DFT results

formula; space group; system; theory; remark; result
ZrMo3Fe3Ge6; Cmm2; +3.6% shear strain between [010] and [100]; DFT-PBE; not the ground state; "⟨dNN⟩ 2.603 Å; shortest Ge nearest-neighbour distance 2.544 Å; maximum distance from Ge to its first-shell neighbors 2.892 Å"
B-tantalum pentoxide; -; ε_biax = +2.4% in the (001) plane, all other strains zero; DFT-r2SCAN; -; "⟨dNN⟩ 1.910 Å; shortest Ta nearest-neighbour distance 1.848 Å; maximum distance from Ta to its first-shell neighbors 2.185 Å"
gallium oxide; R-3c; lattice fixed to that of Al2O3; DFT-PBE; -; "⟨dNN⟩ 1.865 Å; mean distance between the gallium site and the 6 closest atoms 1.939 Å"
GeBiGaSe4; I-4m2; lattice fixed to that of GeBiSbSe4; DFT-PBEsol; -; "⟨dNN⟩ 2.746 Å; mean distance between the gallium site and the 6 closest atoms 2.770 Å"
Cs2Sn2Cl3Br3; P-4m2; uniaxial strain ∥ [100]: +3.6%, transverse dimensions constant; DFT-PBE; -; "⟨dNN⟩ 3.128 Å; shortest Cs nearest-neighbour distance 4.000 Å; maximum distance from Cs to its first-shell neighbors 4.262 Å"
AlInGa4N6; Cm; +0.75% shear strain between [100] and [010]; DFT-PBE; -; "⟨dNN⟩ 1.953 Å; shortest Al nearest-neighbour distance 1.900 Å; maximum distance from Al to its first-shell neighbors 1.932 Å"
WMoS3Se; Cm; ε_biax = -3% in the (100) plane, all other strains zero; PBE+D3(BJ); -; "⟨dNN⟩ 2.405 Å; shortest W nearest-neighbour distance 2.377 Å; maximum distance from W to its first-shell neighbors 2.513 Å"
InAl2N3; P3m1; on the lattice of GaAl2N3; DFT-PBEsol; -; "⟨dNN⟩ 1.853 Å; mean distance between the indium site and the 4 closest atoms 2.030 Å"
TiGe2O6; C2; lattice fixed to that of TiSi2O6; DFT-PBEsol; doubtful; "⟨dNN⟩ 1.753 Å; mean distance between the germanium site and the 4 closest atoms 1.752 Å"
Pb5S3Se2; R-3m; +4.5% biaxial strain in the (0001) plane, other dimensions held; DFT-PBEsol; -; "⟨dNN⟩ 3.070 Å; shortest Se nearest-neighbour distance 3.121 Å; maximum distance from Se to its first-shell neighbors 3.125 Å"
PbSi3C3Sn; P3m1; lattice fixed to that of GeSi3C3Sn; rev-vdW-DF2; -; "⟨dNN⟩ 2.002 Å; Pb-site bond distance averaged over the first neighbor shell 2.808 Å"
germanium telluride; Fm-3m; lattice fixed to that of MnTe; DFT-PBEsol; -; "⟨dNN⟩ 2.794 Å; mean distance between the germanium site and the 6 closest atoms 2.794 Å"
wurtzite CdS; P63mc; +4.5% shear strain between [11-20] and [0001]; DFT-PBE; -; "⟨dNN⟩ 2.564 Å; shortest Cd nearest-neighbour distance 2.564 Å; maximum distance from Cd to its first-shell neighbors 2.575 Å"
berlinite AlPO4; P3221; +4.5% shear strain between [0001] and [11-20]; DFT-PBE; -; "⟨dNN⟩ 1.572 Å; shortest P nearest-neighbour distance 1.533 Å; maximum distance from P to its first-shell neighbors 1.544 Å"
magnesium silicon nitride; R3m; lattice fixed to that of MgGeN2; DFT (LDA); -; "⟨dNN⟩ 1.810 Å; mean distance between the silicon site and the 4 closest atoms 1.873 Å"
Co3PtSi4; R3; applied [11-20]–[0001] shear of +1.12%; DFT-PBEsol; -; "⟨dNN⟩ 2.346 Å; shortest Co nearest-neighbour distance 2.334 Å; maximum distance from Co to its first-shell neighbors 2.822 Å"